DFT results

Al4Ga3As7 (R3m, No. 160) (R3m order with 29% unlike pairs) was studied in DFT (PBE), where its energy of formation equals -0.43 eV/atom.
CaF2 (Fm-3m) was studied in DFT (PBEsol), where its energy of formation equals -3.96 eV/atom. In experiments on it, the formation enthalpy is -1228 kJ/mol (298 K).
Within DFT (PBE), Ni2CoRu (Cc, No. 9) is found to have an energy of formation of 0.10 eV/atom.
Within DFT (PBE), 2H-SiC (P6_3mc, No. 186) (started as wurtzite) is found to have an energy of formation of -0.27 eV/atom. Experimentally, SiC (phase not stated) has a formation enthalpy of -65.3 kJ/mol (298 K, marked uncertain).
ScLuCaTe2Se2 (P2/m, No. 10) was studied in r²SCAN+SOC (remark: doubtful: it includes the strain energy of another functional's geometry), where its energy of formation equals -1.83 eV/atom.
Within DFT (PBE), Sr2VNbO6 (P4/mmm) is found to have an energy of formation of -2.81 eV/atom.
Within DFT (PBEsol), zinc-blende SiGe (F-43m) (remark: doubtful: it includes the strain energy of another functional's geometry) is found to have an energy of formation of 0.02 eV/atom.
Within DFT (PBEsol), Mo2Nb3TaC3 (P3m1, No. 156) (remark: doubtful: it includes the strain energy of another functional's geometry) is found to have an energy of formation of -0.45 eV/atom.